First-principles data

| Crystal | Space group | Method | Cell volume per atom [Å³/atom] |
|---|---|---|---|
| Sc4Cu2In5 | P2/m | r²SCAN | 20.8 |
| tetragonal LaMgGe | P4/nmm, no. 129 | r²SCAN | 24.8 |
| tetragonal MgNiAu₆ | P4/mmm, no. 123 | r²SCAN | 16.5 |
| monoclinic Ca₂MnGe₂ | C2/m, no. 12 | r²SCAN | 22.5 |
| trigonal RbAgMnBr₆ | P312, no. 149 | r2SCAN+U+rVV10 | 33.7 |
| triclinic C₃₄H₂₂F₄ | P-1, no. 2 | r2SCAN+rVV10 | 9.8 |
| ZrTiMn | Imma | r²SCAN | 18.2 |
| Ti5P2 | C2/c | r²SCAN | 15.3 |